Calculated properties

Formula  Space group  Method  Isochoric specific heat capacity (298 K) [J g⁻¹ K⁻¹]
Ag3TaTe2Se2  Cmm2  r2SCAN+rVV10  0.210
In2CrF5  P-1, triclinic  r2SCAN+U+rVV10  0.465
La3Ga5SiO14  P3, trigonal  DFT (r2SCAN)  0.425
Gd3FeAlS7  P63, hexagonal  DFT (r2SCAN)  0.349